Computed values

1. orthorhombic WMoPt2 (#47), at the lattice parameters of WMoRh2: PBEsol electronic density of states near the Fermi level (within about 0.2 eV) 0.925 states/eV per atom, direction-averaged Drude plasma frequency 6.014 eV, ρ0λ averaged over transport directions 7.014 10⁻¹⁶ Ω m²
2. tetragonal Ru2CuZn (#99): PBEsol electronic density of states near the Fermi level (within about 0.2 eV) 0.493 states/eV per atom, mean carrier speed at the Fermi energy 4.468 10⁵ m/s, isotropic shear modulus μ (Hill approximation) 107.9 GPa, VRH-averaged elastic modulus E 276.7 GPa, stiffness matrix element C11 384.6 GPa, stiffness matrix element C12 111.5 GPa
3. Rh2CdHg3 (Cmmm), +3% uniaxial strain along [010]: SOGGA11 electronic density of states near the Fermi level (within about 0.2 eV) 0.427 states/eV per atom, strain energy Es 2.953 meV atom⁻¹, applied uniaxial stress (σ > 0 for tension) 2.062 GPa
4. tetragonal Mg6AgZn (#139): mBEEF electronic density of states near the Fermi level (within about 0.2 eV) 0.349 states/eV per atom
5. Mo2SiGe (P2/m): PBEsol electronic density of states near the Fermi level (within about 0.2 eV) 0.824 states/eV per atom, mean carrier speed at the Fermi energy 5.276 10⁵ m/s, isotropic shear modulus μ (Hill approximation) 60.16 GPa, VRH-averaged elastic modulus E 163.8 GPa, Hill-averaged Poisson ratio 0.361, longitudinal sound speed in the polycrystalline material 5.793 km s⁻¹
6. CaMgZn2Ga (I-4m2): PBEsol electronic density of states near the Fermi level (within about 0.2 eV) 0.475 states/eV per atom
7. monoclinic Ta2Mn (#11): LDA electronic density of states near the Fermi level (within about 0.2 eV) 0.901 states/eV per atom
8. Sc2O2Te (P-3m1): PBEsol electronic density of states near the Fermi level (within about 0.2 eV) 0.130 states/eV per atom, isotropic shear modulus μ (Hill approximation) 62.39 GPa, VRH-averaged elastic modulus E 159.6 GPa, stiffness matrix element C11 191.8 GPa, stiffness matrix element C12 85.12 GPa, stiffness matrix element C13 80.86 GPa
9. cubic Laves phase NbCr2: AM05 electronic density of states near the Fermi level (within about 0.2 eV) 1.163 states/eV per atom
10. tetragonal Sr2Cu2InSi (#99): PBEsol electronic density of states near the Fermi level (within about 0.2 eV) 0.514 states/eV per atom, isotropic shear modulus μ (Hill approximation) 23.15 GPa, VRH-averaged elastic modulus E 59.59 GPa, stiffness matrix element C11 111.5 GPa, stiffness matrix element C12 16.85 GPa, stiffness matrix element C13 28.29 GPa
11. hexagonal ScTi2Zn6 (#191): LDA electronic density of states near the Fermi level (within about 0.2 eV) 0.848 states/eV per atom
12. TiP-type ZrAs (P63/mmc): PBEsol electronic density of states near the Fermi level (within about 0.2 eV) 0.300 states/eV per atom